r²SCAN+rVV10 run on C8H10O3 (space group P21) finished: density of states effective mass for electrons = 6.6 mₑ, conduction-band effective DOS at 300 K = 4.3e+20 cm⁻³, energy separation to the next conduction band = 0.00 eV, effective mass of holes = 5.0 mₑ, m*_DOS,h = 4.1 mₑ, effective density of states at the valence band edge at 300 K = 2.1e+20 cm⁻³